Crystal & Space group & Case & Theory & Remark & Result \\
\hline
gamma′-TiNi$_{3}$ & - & - & HSE12s & - & ⟨v$_{F}$⟩ 2.648 10⁵ m/s \\
RbTlAg2Te2 & P-3m1 & P-3m1 order with 62% unlike pairs & HSE06 & - & ΔH$_{f}$ -0.53 eV/atom \\
orthorhombic Zn3SSeTe & No. 44 & - & HSE06@PBE & - & theoretical band-gap energy 1.99 eV \\
Sr2ScNbO6 & C2/m & - & HSE06 & - & D$_{calc}$ 5.198 g/cc; average distance from each atom to its closest neighbor 2.100 angstrom; unit cell dimension a 9.843 angstrom; b 5.695 angstrom; lattice parameter c 5.721 angstrom; lattice angle β of the conventional cell 125.4 degrees \\
NbCoCu$_{4}$ & F$\bar{4}$3m & - & PBEsol+SOC & - & DOS within ~0.2 eV of E$_{F}$ 0.405 states/eV per atom \\
In$_{7}$P$_{5}$As$_{2}$ & I$\bar{4}$m2 & (100)-plane biaxial strain: +3% & r2SCAN & - & theoretical minimum vertical band gap 0.251 eV \\
NaLa$_{2}$TaO$_{6}$ & P2$_{1}$/c & shear strain of +4.5% between the [010] and [001] directions & HSE06 & - & theoretical minimum vertical band gap 5.832 eV; energy relative to the unstrained structure 5.803 meV per atom; τ$_{shear}$ 2.956 GPa \\
LaOs2In2B & P4/mmm & - & PET-OMat-S (machine-learned potential) & - & G$_{VRH}$ 82.51 GPa; Young's modulus (Voigt–Reuss–Hill average) 204.8 GPa; stiffness matrix element C11 301.1 GPa; stiffness matrix element C12 62.13 GPa; stiffness matrix element C13 68.83 GPa; stiffness matrix element C33 202.6 GPa \\
TaW2SnS8 & P3m1 & +3% uniaxial strain along [11-20] & LDA & - & theoretical band-gap energy 0.00 eV \\
Ni$_{2}$PdIn$_{2}$ & P3m1 & lattice parameters set to Ni$_{2}$CuIn$_{2}$ values & r2SCAN & - & bulk modulus B$_{0}$ 149 GPa \\
InGaAl3P5 & R3m & - & LDA & - & average electron effective mass 0.35 mₑ \\
In$_{5}$Ga$_{3}$Te$_{4}$Se$_{4}$ & P3m1 & pressure: 2 GPa & rev-vdW-DF2 & - & cell volume per atom 29.1 Å³ per atom \\
Mg3PtPd8 & R-3m & - & AM05 & - & theoretical band-gap energy 0.00 eV \\
C$_{7}$H$_{6}$FN$_{3}$O$_{4}$S$_{2}$ & P1 & (001) plane strained biaxially by +2.4%, remaining dimensions unchanged & rVV10 & - & energy relative to the unstrained structure 1.265 meV per atom; mean in-plane stress σ$_{∥}$ (positive = tensile) 0.637 GPa \\
Cs$_{2}$Rh$_{2}$NiS$_{4}$ & Cmcm & - & SCAN+rVV10 & doubtful: it includes the strain energy of another functional's geometry & E − E(Fmmm ordering) -10.54 meV per atom \\
NbW2MoS8 & P3m1 & -1.2% uniaxial strain along [1-100] & N12 & - & theoretical band-gap energy 0.00 eV \\
RbKC$_{2}$ & Cc & - & PBEsol & - & E − E(Pmmn ordering) 22.31 meV per atom \\
NiIn4Ag & P4/mmm & - & r2SCAN & - & unit cell dimension a 3.119 angstrom; lattice parameter c 12.71 angstrom; D$_{calc}$ 8.404 g/cc; average distance from each atom to its closest neighbor 2.892 angstrom; distance from silver to the closest atom in its first coordination shell 3.059 angstrom; distance from silver to the furthest atom in its first coordination sphere 3.119 angstrom \\
MgGa$_{2}$Se$_{4}$ & P$\bar{4}$2m & lattice parameters set to MgIn$_{2}$Se$_{4}$ values & HSE06 & - & average distance from each atom to its closest neighbor 2.520 angstrom; avg. NN distance at the Ga site (4 neighbors) 2.499 angstrom \\
NiRuCu3 & Imm2 & - & HSE06 & - & DOS within ~0.2 eV of E$_{F}$ 0.546 states/eV per atom \\
MoReS2Te2 & Imm2 & +0.8% biaxial strain in the (001) plane & rev-vdW-DF2 & - & DOS within ~0.4 eV of E$_{F}$ 0.440 states/eV per atom \\
TaWCo3Ni3 & Amm2 & - & PBEsol & - & lowest optical-branch frequency at the BZ center (negative for an imaginary mode) 99.63 cm⁻¹ \\
Cd$_{2}$Al$_{3}$GaS$_{8}$ & C2 & - & PBEsol & doubtful & hole eff. mass (directional harmonic avg.) 0.695 mₑ \\
In6GaAs6Sb & R3m & on the lattice of In6GaP6Sb & r2SCAN & - & average distance from each atom to its closest neighbor 2.558 angstrom; avg. NN distance at the As site (4 neighbors) 2.561 angstrom \\
RuCu$_{3}$Al$_{6}$ & P3m1 & shear strain of +3.6% between the [1$\bar{1}$00] and [0001] directions & optB88-vdW & - & DOS within ~0.2 eV of E$_{F}$ 0.204 states/eV per atom \\
InGaSe$_{2}$ & P4/mmm & - & PBEsol & - & Debye temperature from elastic constants 213.4 K \\
CdInAlSe4 & I-4 & on the lattice of MgInAlSe4 & r2SCAN & - & theoretical minimum vertical band gap 1.946 eV \\
TaTi$_{2}$C & Cmmm & - & MS2 & - & DOS within ~0.2 eV of E$_{F}$ 0.722 states/eV per atom; ⟨v$_{F}$⟩ 2.605 10⁵ m/s \\
Rh$_{8}$Ge & I4/mmm & - & PBEsol & - & cell volume per atom 13.6 Å³ per atom \\
W$_{2}$Co$_{3}$Ni$_{3}$ & R32 & (0001)-plane biaxial strain: +2.25% & MVS & - & DOS within ~0.2 eV of E$_{F}$ 0.807 states/eV per atom \\
ZnBeSeTe & P3m1 & - & SCAN & - & hole eff. mass (directional harmonic avg.) 0.327 mₑ \\
TiFe$_{5}$ & F$\bar{4}$3m & - & SevenNet-l3i5 (machine-learned potential) & - & cell volume per atom 12.3 Å³ per atom \\